Calculated properties

* monoclinic In₆P₅As (space group Cm, monoclinic): MACE-MPA-0+D3(BJ) (machine-learned potential) formation energy from the elements -0.18 eV atom⁻¹